[HSE] PbSnTe2 (P4/mmm, No. 123), (110) surface, terminated by PbSnTe2 over PbSnTe2, from the bulk band edges: electron affinity = 3.83 eV
[r2SCAN+rVV10] DySI (Pmmn, No. 59), (001) surface, terminated by I over Dy, from the bulk band edges (remark: 4f levels left out): electron affinity = 3.87 eV
[HSE] Tl4Ta2S11 (P-1, No. 2), (001) surface, terminated by Tl over S, from the bulk band edges: electron affinity = 3.31 eV
[HSE] LaP7 (P21/c), (011) surface, ending in half a plane of P over 2 P and LaP2, from the bulk band edges: electron affinity = 4.27 eV
[HSE] double perovskite Ca2ScSbO6, (10-1) surface, terminated by O over O and O, from the bulk band edges: electron affinity = 1.65 eV
[r2SCAN+rVV10] ZnInAsTe (R3m), (01-18) surface, ending in ZnTe over InAs, from the bulk band edges: electron affinity = 4.72 eV
[r2SCAN+rVV10] Cs2TlBr5 (Pnma, No. 62), (101) surface, terminated by 2 Br over Cs, TlBr (out of CsTlBr), Cs (out of CsTlBr), Br and 2 Br, from the bulk band edges: electron affinity = 4.34 eV
[r²SCAN] Rb5InPb8 (R-3m, No. 166), (01-12) surface, terminated by Rb (out of RbPb) over Pb (out of RbPb) and Rb, from the bulk band edges: electron affinity = 1.93 eV